Calculated properties

We ran HSE on Mn<sub>3</sub>N in P6<sub>3</sub>22, hexagonal (-1.6% isotropic strain within the (10-10) plane) and found that its total magnetic moment per atom is 2.5 Bohr magnetons per atom.